Task: estimate the Boltzmann equation in r2SCAN result for PtZnAg$_{2}$O$_{4}$ [P2/m, #10] (temperature: 300, grain: 50).
Answer: mean lattice thermal conductivity at 300 K by the Boltzmann equation in r2SCAN 12.91 W/(m K), lattice thermal conductivity in its worst direction at 300 K by the Boltzmann equation in r2SCAN 6.85 W/(m K), ratio of the best direction's lattice thermal conductivity to the worst's at 300 K by the Boltzmann equation in r2SCAN 2.43, mean width of the phonons, as a share of their frequency, at 300 K by the Boltzmann equation in r2SCAN 1.73 %, share of the lattice thermal conductivity that is tunnelling between modes at 300 K by the Boltzmann equation in r2SCAN 1.27 % and mean lattice thermal conductivity in r2SCAN at 300 K in grains of 50 nm 6.3 W/(m K)